PBEsol ΔSCF on r2SCAN+rVV10 geometries predicts that a C atom (in C5H5O3Ru; bonded to H, O and 2 C; one of 2 alike) of the adsorbed product of the step O-Ru(C5H5)* + O3 → O-Ru(C5H5O3)* (earlier: RuCp2 binds at O-H and loses Cp as CpH) on hydroxylated α-cristobalite SiO₂(101) (single silanols, 4.9 OH/nm²) (adsorbate coverage of 0.61 per nm²) (remark: not checked against measurements; the product may have lower forms) has a core-level C 1s binding-energy shift (relative to C bonded to H, 2 C and Ru in gaseous RuCp2) of 1.78 eV. PBEsol ΔSCF on r2SCAN+rVV10 geometries gives a C atom (bonded to 3 H and N; one of 2 alike) of intact adsorbed SiH3(NMe2) on Mo(110)-(2×1) with 0.5 ML of O in threefold hollow sites (adsorbate coverage of 0.89 per nm²) (remark: not checked against measurements; at best metastable, as a reacted form is lower; the hole is probably overscreened in this small cell) a core-level C 1s binding-energy shift (relative to C bonded to 3 H and N in gaseous SiH3(NMe2), after adding the adsorbate-free surface's work function) of -0.71 eV. HSE06 ΔSCF on r2SCAN+rVV10 geometries predicts that a C atom (in C12H33N4Zr; bonded to 2 H, N and C; C-N 1.49 Å, C-C 1.51 Å) of reacted Zr(NEtMe)4 (turned into C12H33N4Zr (with H from the slab, on O)) on β-Si3N4(0001) with 6.0 OH and 6.0 NH per nm² (coverage 0.67 per nm²) (remark: not checked against measurements; the surface is metastable, as it has a lower form; other products may be lower) has a core-level C 1s binding-energy shift (relative to C bonded to 2 H, N and C in gaseous Zr(NEtMe)4) of 0.75 eV. HSE06 ΔSCF on r2SCAN+rVV10 geometries predicts that a C atom (in CO; bonded to O, and to Al of the surface) of the adsorbed product of the step CCTBA → CO* + C11H10Co2O5* (CCTBA dissociates at its Co-C bond) on clean α-Al₂O₃(0001) slab (adsorbate coverage of 0.73 per nm²) (remark: not checked against measurements; the product may have lower forms; less sure, as electrons probably drifted into a level that the hole pulls down; functionals disagree widely) has a core-level C 1s binding-energy shift (relative to C bonded to O and Co in gaseous CCTBA, a mean over 6 such atoms) of 0.69 eV. r2SCAN ΔSCF on r2SCAN+rVV10 geometries predicts that a C atom (bonded to 2 H and C, and to Hf of the surface) of intact adsorbed C2H4 on bare monoclinic HfO2(001) (coverage 0.95 per nm²) (remark: not checked against measurements; the surface is metastable, as it has a lower form; a bond of the surface opens) has a core-level C 1s binding-energy shift (relative to C bonded to 2 H and C in gaseous C2H4) of -2.13 eV, an initial-state part of the C 1s shift (relative to C bonded to 2 H and C in gaseous C2H4) of -0.28 eV and a final-state (screening) part of the C 1s shift (relative to C bonded to 2 H and C in gaseous C2H4) of -1.85 eV. PBEsol ΔSCF on r2SCAN+rVV10 geometries predicts that a C atom (bonded to 3 H and C, and to W of the surface; one of 2 alike) of intact adsorbed acetylacetone (enol) on adsorbate-free W (110) facet (adsorbate coverage of 0.88 per nm²) (remark: not checked against measurements) has a core-level C 1s binding-energy shift (relative to C bonded to 3 H and C in gaseous Hacac, a mean over 2 such atoms, after adding the adsorbate-free surface's work function) of -1.16 eV. PBEsol ΔSCF on r2SCAN geometries gives a B–B defect pair (B_C–B_Si) in 4H-silicon carbide (4H polytype, charge 0, on the C site with 4 Si at 1.89 Å and the Si site with 4 C at 1.89 to 1.90 Å, atom: C with 1 B at 1.64 Å and 3 Si at 1.92 to 1.93 Å, 1.6 Å from the defect) (remark: such values missed their lab check) a core-level C 1s binding-energy shift (relative to the same site in the perfect crystal) of 0.25 eV and a core-level C 1s binding-energy shift (relative to the mean over C's sites in the perfect crystal) of 0.28 eV. PBEsol ΔSCF on r2SCAN+rVV10 geometries predicts that a C atom (in C2H6Al; bonded to 3 H and Al; C-Al 2.02 Å) of reacted AlMe3 (split into C2H6Al (on O) and CH3 (on Zn)) on hydroxyl-covered wurtzite-type ZnO(0001) bearing 5.6 bridge-bonded OH groups per square nanometer (adsorbate coverage of 0.92 per nm²) (remark: not checked against measurements; the slab has an unscreened polarization field; other products may be lower) has a core-level C 1s binding-energy shift (relative to C bonded to 3 H and Al in gaseous AlMe3) of -2.82 eV. RPBE ΔSCF on r2SCAN+rVV10 geometries predicts that a C atom (in a molecule with no bond to the surface; bonded to 3 H and O; 3.7 Å above the adsorbate-free surface's top heavy atom; one of 3 alike) of intact adsorbed Hf(OMe)4 on 1 ML H(fcc)/Ru(0001) (adsorbate coverage of 0.99 per nm²) (remark: not checked against measurements; the hole is probably overscreened in this small cell) has a core-level C 1s binding-energy shift (relative to C bonded to 3 H and O in gaseous Hf(OMe)4, after adding the adsorbate-free surface's work function) of -1.07 eV. PBEsol ΔSCF on r2SCAN+rVV10 geometries gives a C atom (bonded to 2 C and N) of intact adsorbed aniline on AlN (0001) face with adsorbed fluorine (F/top-layer Al atomic ratio = 0.75) (adsorbate coverage of 1.00 per nm²) (remark: not checked against measurements; the slab has an unscreened polarization field; a bond of the surface opens) a core-level C 1s binding-energy shift (relative to C bonded to N and 2 C in gaseous aniline) of 1.32 eV. RPBE ΔSCF on r2SCAN+rVV10 geometries gives a C atom (in a molecule with no bond to the surface; bonded to 3 H and C; one of 3 alike) of intact adsorbed NEt3 on bare Cu(111) (coverage 1.14 per nm²) (remark: not checked against measurements; the hole is probably overscreened in this small cell; a charge-transfer final state, so the main line may lie higher) a core-level C 1s binding-energy shift (relative to C bonded to 3 H and C in gaseous NEt3, after adding the adsorbate-free surface's work function) of -0.74 eV. RPBE ΔSCF on r2SCAN+rVV10 geometries predicts that a C atom (bonded to N and 2 C) of intact adsorbed benzotriazole on adsorbate-free Co (0001) facet (adsorbate coverage of 1.19 per nm²) (remark: not checked against measurements) has a core-level C 1s binding-energy shift (relative to C bonded to N and 2 C in gaseous benzotriazole, 1.36, 1.39 and 1.41 Å from its heavy neighbours, after adding the adsorbate-free surface's work function) of -1.08 eV. r2SCAN ΔSCF on r2SCAN+rVV10 geometries gives a C atom (bonded to 3 H and Al; one of 3 alike) of intact adsorbed AlMe3 on NH-terminated TiN(111) (1 ML of NH on the sites of the next N layer) (adsorbate coverage of 1.08 per nm²) (remark: not checked against measurements; an idealized termination; the hole is probably overscreened in this small cell) a core-level C 1s binding-energy shift (relative to C bonded to 3 H and Al in gaseous AlMe3, after adding the adsorbate-free surface's work function) of -3.31 eV and a final-state (screening) part of the C 1s shift (relative to C bonded to 3 H and Al in gaseous AlMe3, after adding the adsorbate-free surface's work function) of -1.61 eV. PBEsol ΔSCF on r2SCAN+rVV10 geometries predicts that a C atom (bonded to 2 H and 2 C; one of 2 alike) of intact adsorbed BuNH2 on hydroxyl-covered monoclinic ZrO₂(1̄11) with a bridging OH density of 4.5 × 10¹⁴ cm⁻² (adsorbate coverage of 0.75 per nm²) (remark: not checked against measurements; a bond of the surface opens) has a core-level C 1s binding-energy shift (relative to C bonded to 2 H and 2 C in gaseous BuNH2, a mean over 2 such atoms) of -0.85 eV. PBEsol ΔSCF on r2SCAN+rVV10 geometries predicts that a C atom (in C4H12NSi; bonded to 2 H, N and C; one of 2 alike) of the adsorbed product of the step O-H* + SiH2(NEt2)2 → O-SiH2(NEt2)* + HNEt2 on hydroxylated anatase TiO₂(001) at a terminal OH coverage of 4.7 nm⁻² (adsorbate coverage of 0.78 per nm²) (remark: not checked against measurements; the real surface's full reconstruction is left out; the product may have lower forms) has a core-level C 1s binding-energy shift (relative to C bonded to 2 H, N and C in gaseous SiH2(NEt2)2) of -0.58 eV. r2SCAN ΔSCF on r2SCAN+rVV10 geometries gives a C atom (in C12H30HfN3; bonded to 2 H, N and C; one of 6 alike) of the adsorbed product of the step Si-H* + Hf(NEt2)4 → Si-Hf(NEt2)3* + HNEt2 on Si(100)-(2×1), with one H on each dimer atom (coverage 0.85 per nm²) (remark: not checked against measurements; the product may have lower forms) a core-level C 1s binding-energy shift (relative to C bonded to 2 H, N and C in gaseous Hf(NEt2)4, a mean over 8 such atoms) of 0.10 eV, an initial-state part of the C 1s shift (relative to C bonded to 2 H, N and C in gaseous Hf(NEt2)4, a mean over 8 such atoms) of 0.97 eV and a final-state (screening) part of the C 1s shift (relative to C bonded to 2 H, N and C in gaseous Hf(NEt2)4, a mean over 8 such atoms) of -0.87 eV. PBEsol ΔSCF on r2SCAN+rVV10 geometries predicts that a C atom (in C2H4; bonded to 2 H and C, and to Al of the surface; one of 2 alike) of the adsorbed product of the step Et* → CH2=CH2* + H* (earlier: Et is adsorbed alone) on adsorbate-free Al (111) facet (adsorbate coverage of 0.91 per nm²) (remark: not checked against measurements; the product may have lower forms) has a core-level C 1s binding-energy shift (relative to C bonded to 3 H and C in gaseous C2H6, after adding the adsorbate-free surface's work function) of -3.37 eV. HSE06 ΔSCF on r2SCAN+rVV10 geometries gives a C atom (bonded to H and 2 C, and to Zn of the surface) of intact adsorbed Pt(MeCp)Me3 on amorphous InGaZnO₄ with 6.9 OH groups/nm² (adsorbate coverage of 0.86 per nm²) (remark: not checked against measurements; one small patch, and a learned potential made the glass; the surface is metastable, as it has a lower form; partly dissociated, with a bond stretched by over 18%; a bond of the surface opens) a core-level C 1s binding-energy shift (relative to C bonded to H, 2 C and Pt in gaseous Pt(MeCp)Me3, 1.41, 1.43 and 2.33 Å from its heavy neighbours) of -1.45 eV.